Computed values

r²SCAN predicts that the (100) surface plane of CdCl$_{3}$FRb$_{2}$ [Immm] (11.1 Å film) has an electron affinity of 2.32 eV.

GGA-PBEsol predicts that the (010) surface plane of CdHg$_{2}$SeTe$_{2}$ [Cmc2$_{1}$] (7.8 Å film) has an electron affinity of 4.29 eV.

r2SCAN+D3(BJ)-ATM gives the (100) surface plane of orthorhombic InLiS$_{2}$ (6.9 Å film) an electron affinity of 3.97 eV.

HISS predicts that a nanosheet of Br$_{6}$Cu$_{2}$Sn has an electron affinity of 5.24 eV.

optB86b-vdW predicts that a nanosheet of Mo$_{2}$SSe$_{3}$ [Pmc2$_{1}$] (1 layer) (remark: doubtful) has an electron affinity of 4.18 eV.

GGA-PBEsol gives the (010) surface plane of Al$_{2}$As$_{5}$B$_{2}$In [Cm] (3.8 Å film) an electron affinity of 4.18 eV.

LDA predicts that the (11-20) surface of KLiS [P63/mmc] (10.4 Å film) has an electron affinity of 2.29 eV.

GGA-PBEsol gives the (010) surface plane of BeS$_{2}$Zn [Pmn2$_{1}$] (14.5 Å film) an electron affinity of 3.30 eV.

mTASK gives the (111) surface plane of ceria (CeO$_{2}$) [Fm$\bar{3}$m] (9.3 Å film) an electron affinity of 3.64 eV. In the lab, CeO2 (Fm-3m) shows an electron affinity of 4 eV (from conduction band minimum versus vacuum).

r2SCAN+D3(BJ) predicts that the $\mathrm{V_{Sn}}^{0}$ defect (site 1 of 4) in a sheet of MgO$_{6}$Sn$_{4}$Zn (36-atom cell) (remark: doubtful) has an electron affinity of 4.38 eV.

HISS predicts that the (110) surface plane of cubic GeMg$_{2}$ (13.5 Å film) has an electron affinity of 3.24 eV.

r2SCAN+rVV10 gives the (100) surface of Na2CrO4 [I-42m] (13.8 Å film) an electron affinity of 3.90 eV.

r²SCAN gives the (100) surface plane of OSU [P4/nmm] (5.6 Å film) (remark: doubtful: the cell isn't fully relaxed) an electron affinity of 4.19 eV.

LDA gives the (110) surface plane of HgMgTe$_{2}$ [I$\bar{4}$2d] (11.4 Å film) an electron affinity of 4.20 eV.

MS-B86bl gives the (010) surface plane of Cu$_{2}$O$_{5}$Y$_{2}$ [C2/m] (7.8 Å film) an electron affinity of 3.91 eV.

HSE06 gives the (11$\bar{2}$0) surface plane of CuH$_{6}$IrK$_{2}$ [P$\bar{3}$m1] (8.4 Å film) an electron affinity of 1.91 eV.

HSE06 predicts that the (001) surface plane of GeSi [P4$_{1}$22] (9.7 Å film, hydrogen-capped) has an electron affinity of 3.37 eV.

r2SCAN+SOC gives the (11$\bar{2}$0) surface plane of BiCuSr [R3m] (9.1 Å film) an electron affinity of 3.13 eV.

HISS predicts that the (11$\bar{2}$0) surface plane of Mg$_{2}$SeTe [P3m1] (6.6 Å film) has an electron affinity of 2.86 eV.

GGA-PBEsol gives the (100) surface plane of CdLi$_{2}$S$_{4}$Si [I$\bar{4}$] (8.4 Å film) an electron affinity of 2.99 eV.

SG4 gives the (110) surface of BeCd2O3 [Cmc21] (10.0 Å film) an electron affinity of 4.75 eV.

HSE06 gives the $\mathrm{Cl_{S}}$ defect (next to 2 Hf and 1 Zr) in a sheet of HfS$_{6}$TiZr (5.56% Cl) (remark: doubtful: the k-mesh, or the interpolation on it, may be too coarse) an electron affinity of 4.96 eV.

LAK gives the (110) surface plane of CsCl-type FK (13.5 Å film) an electron affinity of 0.38 eV.

GGA-PBEsol gives a (0001)-oriented film of Ba$_{2}$F$_{6}$Ni (about 9 Å thick (on the ordered crystal's own axes), with Pb for the outermost Ba) an electron affinity of 3.76 eV.